We ran AM05 on the Ta_W defect in WZn6 (Fm-3m, No. 225) (1-in-4 replacement) and found that its DOS within ~0.4 eV of EF is 0.558 states/eV per atom.